First-principles data

[r2SCAN meta-GGA] Ba2HfO4 in I4/mmm, (001) surface (remark: on (001), with the saddle 0.92 eV below the gas): H2O dissociation barrier starting from the gas-phase molecule at the DFT level used = 0.00 eV